Calculations on CaOsF₆ in R3̄, rhombohedral with r2SCAN meta-GGA yield a zz component of the Os electric-field-gradient tensor in its principal axis system of 44.2 ×10²¹ V/m² and an Os-site field-gradient asymmetry parameter of 0.29.
With r²SCAN + SOC, we obtain for Na₂Ca₂IrO₆ in C2/m, monoclinic an Ir orbital magnetic moment (spin quantization axis along [0.73 0 1]) of -0.028 μ_B and a m_orb(Ir) for M ∥ b of -0.015 μ_B.
With HSE06 hybrid DFT, we obtain for BaIn(AsO₄)₂ in C2/m, monoclinic a max abs(m) in O atomic spheres of 0.41 μ_B.
Calculations on the orthorhombic Cu₂CdGeS₄(010)/cubic PbSe(111) heterojunction with r²SCAN+rVV10 with HSE06 band edges (remark: this method missed its lab check) yield a conduction band step from PbSe to Cu₂CdGeS₄ of 0.01 eV.
With r²SCAN + SOC, we obtain for CoNiCuGa in F4̄3m, cubic a magnetic anisotropy constant K of 0.093 MJ/m³ and an E_MAE of 0.027 meV per magnetic atom.
Calculations on Ba₃NS in C2/c, monoclinic with r²SCAN+rVV10 shifted to the HSE06 gap yield a RI at 589 nm (vibration direction 9° from a) of 2.41 and a refractive index n for 589 nm light polarised almost normal to the a–b plane of 3.09.
Calculations on Fe₃Co₄ in Cm, monoclinic with r²SCAN + SOC yield a magnetic anisotropy constant K of 0.083 MJ/m³ and an E_MAE of 0.0058 meV per magnetic atom.
With r2SCAN meta-GGA, we obtain for PtCu₂Au₂ in Cmmm, orthorhombic a zz component of the Pt electric-field-gradient tensor in its principal axis system of 7.67 ×10²¹ V/m² and a Pt-site field-gradient asymmetry parameter of 0.06.